Calculated properties

When P42/nmc tetragonal ZrO<sub>2</sub> containing 6.25% yttrium and 6.25% niobium on the metal sites (polar-phase (001) in-plane lattice, ε<sub>∥</sub> = -2%, this phase in its lowest-energy epitaxial orientation, single quasirandom Zr<sub>28</sub>Y<sub>2</sub>Nb<sub>2</sub>O<sub>64</sub> supercell) is calculated with DFT (r2SCAN) (remark: the same calculation in r2SCAN+rVV10 missed its lab check), the mean static k value at fixed strain is 44.9, the static ε<sub>33</sub>^S/ε<sub>0</sub> (axis 3 along both the film normal and the fourfold axis) is 19.9, the minimum principal value of the static relative permittivity tensor at fixed strain is 19.9, the ε<sub>2</sub>^S (static, ε<sub>1</sub>^S ≤ ε<sub>2</sub>^S ≤ ε<sub>3</sub>^S, principal values) is 53.1 and the largest principal low-frequency dielectric constant, clamped (fixed strain) is 61.6. When t-phase ZrO<sub>2</sub> (P42/nmc) with 6.25% La (cation-site basis) and 1.56% compensating O vacancies (O-site basis) (polar-phase (111) in-plane lattice, ε<sub>∥</sub> = -2%, this phase in its lowest-energy epitaxial orientation, single quasirandom Zr<sub>30</sub>La<sub>2</sub>O<sub>63</sub> supercell) is calculated with r2SCAN+rVV10 (remark: this method missed its lab check; functionals disagree widely), the mean static k value at fixed strain is 93.4, the clamped out-of-plane static dielectric constant, with the fourfold axis tilted about 55° from the normal is 158.3, the minimum principal value of the static relative permittivity tensor at fixed strain is 20.9, the ε<sub>2</sub>^S (static, ε<sub>1</sub>^S ≤ ε<sub>2</sub>^S ≤ ε<sub>3</sub>^S, principal values) is 41.0 and the largest principal low-frequency dielectric constant, clamped (fixed strain) is 218.2. When Ce-doped rutile TiO<sub>2</sub> (2 Ce replacing Ti in 8 formula units) (one quasi-random cell, stress-free, space group P1, the ideal rutile cell's axes a ≤ b, single domain at 0 K and fixed strain) is calculated with r2SCAN+rVV10 with PBEsol's Born charges and ε∞ (remark: this method missed its lab check; the rutile cell is partly reconstructed; the cell is polar, so this may be a frozen ferroelectric's response; undoped rutile TiO2 comes out much too soft), the isotropic average of the static dielectric tensor is 63.2, the a-axis static dielectric constant is 71.8, the ε<sub>b</sub>(0) is 58.0 and the c-axis static dielectric constant is 59.9. We ran r2SCAN+rVV10 on HfO<sub>2</sub> with the monoclinic P21/c structure, Al acceptors on 6.25% of the cation sublattice, O-site vacancies (1.56%) providing charge compensation (polar-phase (001) in-plane lattice, ε<sub>∥</sub> = +3%, this phase in its lowest-energy epitaxial orientation, single quasirandom Hf<sub>30</sub>Al<sub>2</sub>O<sub>63</sub> supercell) (remark: not checked against measurements) and found that its mean static k value at fixed strain is 17.4, its ε<sub>zz</sub>(0) at fixed strain, z along the film normal, long and twofold axes perpendicular to z is 19.1, its average ion-clamped dielectric constant ε<sub>∞</sub> is 4.45, its minimum principal value of the static relative permittivity tensor at fixed strain is 15.0, its ε<sub>2</sub>^S (static, ε<sub>1</sub>^S ≤ ε<sub>2</sub>^S ≤ ε<sub>3</sub>^S, principal values) is 17.8 and its largest principal low-frequency dielectric constant, clamped (fixed strain) is 19.5. When ZrO<sub>2</sub> with the monoclinic P21/c structure, Y acceptors on 12.5% of the cation sublattice, O-site vacancies (3.12%) providing charge compensation (zero pressure, one Zr<sub>28</sub>Y<sub>4</sub>O<sub>62</sub> SQS) is calculated with DFT (PBEsol), the mean static k value at fixed strain is 20.2, the average ion-clamped dielectric constant ε<sub>∞</sub> is 5.10, the minimum principal value of the static relative permittivity tensor at fixed strain is 17.4, the ε<sub>2</sub>^S (static, ε<sub>1</sub>^S ≤ ε<sub>2</sub>^S ≤ ε<sub>3</sub>^S, principal values) is 20.7 and the largest principal low-frequency dielectric constant, clamped (fixed strain) is 22.5. We ran r2SCAN+rVV10 on Pca21-phase ZrO<sub>2</sub> with V on 12.5% and vacancies on 3.12% of the cation sites, the vacancies compensating the dopant charge (zero pressure, one Zr<sub>27</sub>V<sub>4</sub>O<sub>64</sub> SQS) and found that its mean static k value at fixed strain is 30.3, its long-axis (a) static dielectric constant, strain-clamped is 23.2, its ε<sub>b</sub> at fixed strain (static) is 30.2 and its static dielectric constant parallel to the polarization axis c at constant strain is 37.6. When Gd-substituted rutile TiO<sub>2</sub> (8-f.u. supercell, 2 Gd_Ti, 1 oxygen vacancy) (stress-free C2 phase, most stable arrangement tested, ideal rutile frame with a ≤ b, single-domain state at fixed strain and 0 K) is calculated with r2SCAN+rVV10 with PBEsol's Born charges and ε∞ (remark: this method missed its lab check; undoped rutile TiO2 comes out much too soft), the isotropic average of the static dielectric tensor is 37.5, the a-axis static dielectric constant is 30.1, the ε<sub>b</sub>(0) is 30.1 and the c-axis static dielectric constant is 52.4. When perovskite-phase SrTiO<sub>3</sub> with Zr occupying 1 of the Ti sites in 8 formula units (stress-free, space group R3, pseudocubic axes a ≤ b ≤ c, single domain at 0 K and fixed strain) is calculated with DFT-LDA (remark: the same calculation in r2SCAN+rVV10 missed its lab check; the cell is polar, so this may be a frozen ferroelectric's response; omits the quantum motion that keeps real SrTiO3 non-polar), the isotropic average of the static dielectric tensor is 110, the a-axis static dielectric constant is 110, the ε<sub>b</sub>(0) is 110 and the c-axis static dielectric constant is 110.